Computed values

CoMnSeTe in P3m1
functional: GGA-PBEsol
N(E) within ~0.2 eV of EF: 0.830 states/eV per atom
average Fermi velocity: 3.049 10⁵ m/s
spin polarisation near the Fermi level: -9.93 %
largest local spin magnetic moment μ_spin: 3.332 μ_B